First-principles data

r²SCAN predicts that BiPZr2 (R3m) has an imaginary part of the interband dielectric function at 3 eV of 14 and an imaginary part of the interband dielectric function at 5 eV of 9.1.

r²SCAN gives CuIrMgZr (F-43m) an imaginary part of the interband dielectric function at 3 eV of 19 and an imaginary part of the interband dielectric function at 5 eV of 14.

r²SCAN gives CuPd3Si2Sr2 (P3m1) an imaginary part of the interband dielectric function at 0.5 eV of 28, an imaginary part of the interband dielectric function at 0.75 eV of 11, an imaginary part of the interband dielectric function at 1 eV of 5.5, an imaginary part of the interband dielectric function at 1.25 eV of 4.9, an imaginary part of the interband dielectric function at 1.5 eV of 7.9 and an imaginary part of the interband dielectric function at 2 eV of 7.0.

r²SCAN gives Cu6PdSn (P-6m2) an imaginary part of the interband dielectric function at 3 eV of 8.9 and an imaginary part of the interband dielectric function at 5 eV of 6.4.

r²SCAN gives Y2MgGa (P4/mmm) an imaginary part of the interband dielectric function at 0.5 eV of 37, an imaginary part of the interband dielectric function at 0.75 eV of 22, an imaginary part of the interband dielectric function at 1 eV of 33, an imaginary part of the interband dielectric function at 1.25 eV of 41, an imaginary part of the interband dielectric function at 1.5 eV of 31 and an imaginary part of the interband dielectric function at 2 eV of 18.

r²SCAN predicts that IrRh6V2 (C2/m) has an imaginary part of the interband dielectric function at 0.5 eV of 161, an imaginary part of the interband dielectric function at 0.75 eV of 126, an imaginary part of the interband dielectric function at 1 eV of 97, an imaginary part of the interband dielectric function at 1.25 eV of 76, an imaginary part of the interband dielectric function at 1.5 eV of 67 and an imaginary part of the interband dielectric function at 2 eV of 47.

r²SCAN gives AcB2Ru2 (Fddd) an imaginary part of the interband dielectric function at 3 eV of 14 and an imaginary part of the interband dielectric function at 5 eV of 9.4.

r²SCAN+rVV10 predicts that CoLa (R-3m) has an imaginary part of the interband dielectric function at 0.5 eV of 36, an imaginary part of the interband dielectric function at 0.75 eV of 25, an imaginary part of the interband dielectric function at 1 eV of 30, an imaginary part of the interband dielectric function at 1.25 eV of 27, an imaginary part of the interband dielectric function at 1.5 eV of 28 and an imaginary part of the interband dielectric function at 2 eV of 23.

r²SCAN predicts that Au2Zn3 (Fdd2) has an imaginary part of the interband dielectric function at 3 eV of 10 and an imaginary part of the interband dielectric function at 5 eV of 3.2.

r²SCAN gives Cu2In2Mg (P-3m1) an imaginary part of the interband dielectric function at 0.5 eV of 24, an imaginary part of the interband dielectric function at 0.75 eV of 8.6, an imaginary part of the interband dielectric function at 1 eV of 6.7, an imaginary part of the interband dielectric function at 1.25 eV of 12, an imaginary part of the interband dielectric function at 1.5 eV of 19 and an imaginary part of the interband dielectric function at 2 eV of 35.

r²SCAN gives GaIn2Mg5 (I4/mmm) an imaginary part of the interband dielectric function at 0.5 eV of 135, an imaginary part of the interband dielectric function at 0.75 eV of 80, an imaginary part of the interband dielectric function at 1 eV of 38, an imaginary part of the interband dielectric function at 1.25 eV of 48, an imaginary part of the interband dielectric function at 1.5 eV of 45 and an imaginary part of the interband dielectric function at 2 eV of 21.

r²SCAN gives BaCd2Ge2 (I4/mmm) an imaginary part of the interband dielectric function at 3 eV of 16 and an imaginary part of the interband dielectric function at 5 eV of 6.6.

r²SCAN predicts that Ta3WCr8 (P3m1) has an imaginary part of the interband dielectric function at 3 eV of 26 and an imaginary part of the interband dielectric function at 5 eV of 15.

r²SCAN gives Cu3Pt2 (C2/m) an imaginary part of the interband dielectric function at 3 eV of 12 and an imaginary part of the interband dielectric function at 5 eV of 5.2.

r²SCAN predicts that Ir2SrTaZr (I-4m2) has an imaginary part of the interband dielectric function at 3 eV of 12 and an imaginary part of the interband dielectric function at 5 eV of 11.

r²SCAN predicts that Ba2In4PtRh (Amm2) has an imaginary part of the interband dielectric function at 3 eV of 11 and an imaginary part of the interband dielectric function at 5 eV of 4.6.